{"formula": "bare Ru(0001) slab", "case": "C atom (bonded to 3 H and C; C-C 1.53 Å) of intact adsorbed AlEt3, at a coverage of 0.99/nm²", "xc": "RPBE ΔSCF on r2SCAN+rVV10 geometries", "remark": "not checked against measurements; partly dissociated, with a bond stretched by over 18%", "core-level C 1s binding-energy shift (relative to C bonded to 3 H and C in gaseous AlEt3, after adding the adsorbate-free surface's work function) [eV]": -0.98}
{"formula": "hydroxylated α-Al2O3(0001) (15.3 bridging OH/nm²)", "case": "C atom (in C3H9Si; bonded to 3 H and Si; one of 3 alike) of the adsorbed product of the step O-H* + SiMe3Cl → O-SiMe3* + HCl, at a coverage of 0.73/nm²", "xc": "PBEsol ΔSCF on r2SCAN+rVV10 geometries", "remark": "not checked against measurements; the product may have lower forms", "C 1s BE shift referenced to C attached to 3 H and one Si in chlorotrimethylsilane vapor [eV]": -1.79}
{"formula": "Si(100)-(2×1), with one H on each dimer atom", "case": "C atom (in C6H15O3Si; bonded to 2 H, O and C; one of 3 alike) of the adsorbed product of the step Si-H* + Si(OEt)4 → Si-Si(OEt)3* + EtOH, coverage 0.85 per nm²", "xc": "HSE06 ΔSCF on r2SCAN+rVV10 geometries", "remark": "not checked against measurements; the product may have lower forms", "core-level C 1s binding-energy shift (relative to C bonded to 2 H, O and C in gaseous Si(OEt)4) [eV]": -0.96}
{"formula": "silanol-terminated SiO2 (α-cristobalite, (101) face) with 4.9 single ≡Si–OH sites per nm²", "case": "C atom (in a molecule with no bond to the surface; bonded to 3 H and C; one of 2 alike) of intact adsorbed 3-hexyne, at a coverage of 0.61/nm²", "xc": "r2SCAN ΔSCF on r2SCAN+rVV10 geometries", "remark": "not checked against measurements", "core-level C 1s binding-energy shift (relative to C bonded to 3 H and C in gaseous hexyne) [eV]": -0.45, "initial-state part of the C 1s shift (relative to C bonded to 3 H and C in gaseous hexyne) [eV]": 0.21, "final-state (screening) part of the C 1s shift (relative to C bonded to 3 H and C in gaseous hexyne) [eV]": -0.66}
{"formula": "hydroxylated monoclinic HfO2(-111) surface (2.3 terminal OH/nm², 2.3 bridging OH/nm²)", "case": "C atom (in C6H15HfN2; bonded to 3 H and C; C-C 1.51 Å) of the adsorbed product of the step O-Hf(NEtMe)3* → O-Hf(NEtMe)(NMeCHMe)* + HNEtMe (earlier: Hf(NEtMe)4 binds at O-H and loses NEtMe as HNEtMe), at a coverage of 0.76/nm²", "xc": "PBEsol ΔSCF on r2SCAN+rVV10 geometries", "remark": "not checked against measurements; the product may have lower forms", "BE(C 1s) − BE(C 1s of C bonded to 3 H and one C in Hf(NEtMe)4 gas) [eV]": -0.54}
{"formula": "bare Mo(110) slab", "case": "C atom (in C12H11Mo; bonded to H, 2 C and Mo; one of 6 alike) of reacted Mo(C6H6)2 (split into C12H11Mo (on Mo) and H (on Mo)), at a coverage of 0.89/nm²", "xc": "r2SCAN ΔSCF on r2SCAN+rVV10 geometries", "remark": "not checked against measurements; other products may be lower", "core-level C 1s binding-energy shift (relative to C bonded to H, 2 C and Mo in gaseous Mo(C6H6)2, after adding the adsorbate-free surface's work function) [eV]": -0.78, "initial-state part of the C 1s shift (relative to C bonded to H, 2 C and Mo in gaseous Mo(C6H6)2, after adding the adsorbate-free surface's work function) [eV]": 1.58, "final-state (screening) part of the C 1s shift (relative to C bonded to H, 2 C and Mo in gaseous Mo(C6H6)2, after adding the adsorbate-free surface's work function) [eV]": -2.36}
{"formula": "p(2×2)-O/Ir(111) (0.25 ML, fcc hollow)", "case": "C atom (in C5MoO5; bonded to O, and to 3 Ir of the surface) of reacted Mo(CO)6 (split into C5MoO5 (on Ir and O) and CO (on Ir)), at a coverage of 0.98/nm²", "xc": "PBEsol ΔSCF on r2SCAN+rVV10 geometries", "remark": "not checked against measurements; other products may be lower", "C 1s core-level shift (work function of the adsorbate-free surface added) with respect to C bound to O and Mo in gaseous molybdenum hexacarbonyl [eV]": -1.95}
{"formula": "bare RuAl(110)", "case": "C atom (in CO; bonded to O, and to Ru of the surface; one of 2 alike) of reacted dicobalt hexacarbonyl tert-butylacetylene (split into C10H9Co2O4 (on Al and Ru), 2 × CO (on Ru) and H (on Ru)), coverage 1.00 per nm²", "xc": "RPBE ΔSCF on r2SCAN+rVV10 geometries", "remark": "not checked against measurements; other products may be lower", "core-level C 1s binding-energy shift (relative to C bonded to O and Co in gaseous CCTBA, after adding the adsorbate-free surface's work function) [eV]": -2.66}